Within r²SCAN+rVV10 and HSE06, Gd2(C3H2O6)3·6H2O (space group R32) is found to have a highest longitudinal-optic (LO) polar mode frequency of 3608 cm-1.

alpha-PbAlO(BO3) was studied in r2SCAN, where its highest longitudinal-optic (LO) polar mode frequency equals 1361 cm-1.

Within r²SCAN+U and HSE06, LiVP2O7 (space group P21) is found to have a highest longitudinal-optic (LO) polar mode frequency of 1256 cm-1.

Within r²SCAN and r²SCAN+rVV10, AgBiO2 (space group P21/m) is found to have a highest longitudinal-optic (LO) polar mode frequency of 635 cm-1.